Computed values

With r²SCAN+rVV10, we obtain for Zr3TiIn4Si6Te2 (Pm, No. 6) a mass per unit volume of 5.93 g cm⁻³, an energy above the convex hull of competing phases of 44 meV/atom, an E_coh per atom of 4.76 eV per atom and a total density of states (TDOS) at E_F of 0.30 per eV per atom. Calculations on CrFeCo2 (Ama2, No. 40) with DFT-r2SCAN yield a mass per unit volume of 8.16 g cm⁻³, an energy above the convex hull of competing phases of 243 meV/atom, an E_coh per atom of 4.27 eV per atom and a total density of states (TDOS) at E_F of 0.60 per eV per atom. With r²SCAN+rVV10, we obtain for Th2In5Te2 (I4/mmm, No. 139) a mass per unit volume of 8.35 g cm⁻³, an energy above the convex hull of competing phases of 6 meV/atom, an E_coh per atom of 4.09 eV per atom and a total density of states (TDOS) at E_F of 0.23 per eV per atom. When Ti3SiC2 (P63/mmc) is measured, the density is 4.5 g/cm³ (312 MAX phase). Calculations on titanium silicon carbide MAX phase with DFT-r2SCAN yield a mass per unit volume of 4.51 g cm⁻³, an energy above the convex hull of competing phases of -9 meV/atom, an E_coh per atom of 6.59 eV per atom and a total density of states (TDOS) at E_F of 0.36 per eV per atom. With DFT-r2SCAN, we obtain for Ti3Ru3PtAu (P2/m, No. 10) a mass per unit volume of 11.63 g cm⁻³, an energy above the convex hull of competing phases of 94 meV/atom, an E_coh per atom of 5.88 eV per atom and a total density of states (TDOS) at E_F of 0.44 per eV per atom. With r²SCAN+D4, we obtain for Fr2Li11Bi3Te2 (R3m, No. 160) a mass per unit volume of 4.65 g cm⁻³, an energy above the convex hull of competing phases of 69 meV/atom and a total density of states (TDOS) at E_F of 0.03 per eV per atom. Calculations on BiAl(AsO3)(BO3) (P1, No. 1) with DFT-r2SCAN yield a mass per unit volume of 4.73 g cm⁻³, an energy above the convex hull of competing phases of 53 meV/atom and an E_coh per atom of 5.30 eV per atom. Calculations on barium cobalt tantalate (Ba3CoTa2O9) (P-3m1, No. 164) with r²SCAN+U yield a mass per unit volume of 7.87 g cm⁻³ and an energy above the convex hull of competing phases of -62 meV/atom. With DFT-r2SCAN, we obtain for Ba3IrC (Pmmm, No. 47) a mass per unit volume of 5.21 g cm⁻³, an energy above the convex hull of competing phases of 48 meV/atom, an E_coh per atom of 4.33 eV per atom and a total density of states (TDOS) at E_F of 0.60 per eV per atom. Calculations on pyrochlore Lu2Ge2O7 (Fd-3m) with r²SCAN+rVV10 yield a mass per unit volume of 8.59 g cm⁻³, an energy above the convex hull of competing phases of -65 meV/atom and an E_coh per atom of 6.30 eV per atom. Calculations on HgCdBe3Se5 (C2221) with DFT-r2SCAN yield a mass per unit volume of 5.73 g cm⁻³, an energy above the convex hull of competing phases of 51 meV/atom and an E_coh per atom of 3.28 eV per atom. With DFT-r2SCAN, we obtain for SrPd (Cmcm, No. 63) a mass per unit volume of 5.94 g cm⁻³, an E_coh per atom of 3.55 eV per atom and a total density of states (TDOS) at E_F of 0.24 per eV per atom.